DFT results

| crystal | symmetry | system | method | remark | energy of formation [eV/atom] |
|---|---|---|---|---|---|
| Mo3S5Se | R3 | - | rev-vdW-DF2 | - | -0.78 |
| Al2 C2 N1 Ti5 | R-3m | - | GGA-PBEsol | - | -1.02 |
| Cu2 O4 Pd1 Pt1 | P2/m | - | optB88-vdW | doubtful: it includes the strain energy of another functional's geometry | -0.64 |
| Hf2 Ta1 Te6 | C2/m | - | rev-vdW-DF2 | - | -0.63 |
| Ta2 W5 | C2/m | - | SevenNet-0 (machine-learned potential) | - | -0.23 |
| Li2 Mn1 Si1 Te4 | I-42m | - | GGA-PBEsol | - | -0.34 |
| Br4 Cu1 Na2 | Cmmm | - | HSE06 hybrid DFT | doubtful: it includes the strain energy of another functional's geometry | -1.17 |
| C2 Co1 La2 | I4/mmm | - | AM05 | doubtful: it includes the strain energy of another functional's geometry | 0.04 |
| Mg1 Mo1 Se4 | P2/c | - | GGA-PBEsol | - | -0.44 |
| C2 I6 Si1 Y6 | C2/m | - | r²SCAN+D3(BJ) | - | -1.41 |
| Al3 As2 P1 | I-4m2 | - | r2SCAN meta-GGA | - | -0.66 |
| Al1 B2 In1 P4 | I-42m | - | GGA-PBEsol | - | -0.09 |
| Co1 Fe1 Ni5 Pt1 | Pmm2 | - | AM05 | doubtful: it includes the strain energy of another functional's geometry | -0.06 |
| O3-NaTiO2 | - | - | r2SCAN meta-GGA | - | -2.73 |
| Hf2 S2 Se4 Ta1 | P3m1 | - | MS1 | doubtful: it includes the strain energy of another functional's geometry | -1.19 |
| Au1 Ni2 Sn3 | P63/mmc | - | r2SCAN meta-GGA | - | -0.21 |
| Nb1 Rh1 | Pmma | - | optB88-vdW | doubtful: it includes the strain energy of another functional's geometry | -0.40 |
| C3 Mo1 Nb1 Si1 | P3m1 | - | mBEEF | doubtful: it includes the strain energy of another functional's geometry | 0.21 |
| Cr1 N4 Nb2 Ti1 | Imma | - | SevenNet-l3i5 (machine-learned potential) | - | -0.91 |
| Al1 Nb1 Ta1 | P63/mmc | - | PET-OMAD-S (machine-learned potential) | - | -0.14 |
| C3 Ge3 Si5 Sn1 | P3m1 | - | DFT-LDA | doubtful: it includes the strain energy of another functional's geometry | 0.25 |
| lanthanum polonide | Fm-3m | - | r2SCAN meta-GGA | doubtful | -1.49 |
| Al1 Ba2 O4 | I4/mmm | - | SevenNet-l3i5 (machine-learned potential) | - | -2.54 |
| As1 Cs5 Li1 Sb1 | R3m | - | GGA-PBEsol | - | -0.40 |
| Ag1 Cu2 Fr1 S2 | C2/m | C2/m-ordered, unlike-pair fraction 33% | mBEEF | doubtful: it includes the strain energy of another functional's geometry | -0.61 |
| Ga1 In1 Te3 | R3m | - | SevenNet-l3i5 (machine-learned potential) | doubtful: it includes the strain energy of another functional's geometry | -0.20 |
| Sc2 Se1 Te2 | R3m | - | DFT-LDA | doubtful: it includes the strain energy of another functional's geometry | -1.38 |
| TlGeTe3 | P-31m | - | r²SCAN+rVV10 | - | -0.08 |
| Co1 Pd1 Si1 | P63/mmc | - | r2SCAN meta-GGA | - | -0.29 |
| Al4 Pt2 Ru1 | R3m | - | r2SCAN meta-GGA | - | -0.41 |
| ordered Sn0.5Si0.5O2 | P4122 | - | GGA-PBEsol | - | -2.00 |
| ordered YTe0.5S0.5 | R-3m | - | PET-OMat-S (machine-learned potential) | - | -1.69 |